Computed values

formula & case & theory & remark & ε(0/-1) − E$_{VBM}$, GaAs [eV] \\
\hline
ordinary near-interface As–As bond in Al$_2$O$_3$/GaAs(001) (As-terminated substrate) & 1.0 Å into the GaAs from interface 1, the upper As-terminated (001) face of GaAs against Al2O3 & TASK & one site in one model; the same calculation in HSE06 missed its lab check & 1.32 \\